{"compound": "InAlAsSb", "space_group": "P3m1", "system": "-3% uniaxial strain along [11-20], other dimensions held", "method": "DFT-LDA", "near-Fermi-level density of states (DOS, window half-width ≈ 0.2 eV) [states/eV per atom]": 0.061, "uniaxial tensile stress (negative in compression) [GPa]": -2.879}